First-principles data

* InGeTe3 (P21/m, No. 11): HSE D(E) averaged from about 0.2 eV below to about 0.2 eV above EF 0.232 states/eV per atom
* Ta5Nb2Ni6 (R-3m), (10-11) surface, 12.5 Å film: mBEEF D(E) averaged from about 0.2 eV below to about 0.2 eV above EF 1.054 states/eV per atom
* SnTe2 (P-3m1): HISS D(E) averaged from about 0.2 eV below to about 0.2 eV above EF 0.433 states/eV per atom, mean Fermi velocity ⟨vF⟩ 9.729 10⁵ m/s
* Mg4AgIn5, film with its surfaces parallel to the (110) planes, ca. 9 Å thick, outermost indium exchanged for tin: LDA D(E) averaged from about 0.2 eV below to about 0.2 eV above EF 0.401 states/eV per atom
* (1 1 0)-oriented V2Mo surface (I4/mmm, No. 139), 10.6 Å thin film: GGA-PBEsol D(E) averaged from about 0.2 eV below to about 0.2 eV above EF 1.058 states/eV per atom
* (10-10)-oriented TiNb2Zn6 surface (P6/mmm, No. 191), 18.9 Å thin film: GGA-PBEsol D(E) averaged from about 0.2 eV below to about 0.2 eV above EF 0.735 states/eV per atom
* (1 0 1)-oriented La4YIn5 surface (P4/mmm, No. 123), 11.2 Å thin film: HSE D(E) averaged from about 0.2 eV below to about 0.2 eV above EF 0.672 states/eV per atom
* Nb2Se3 (P3m1, No. 156), 2D sheet, layer count 1: HISS D(E) averaged from about 0.2 eV below to about 0.2 eV above EF 0.332 states/eV per atom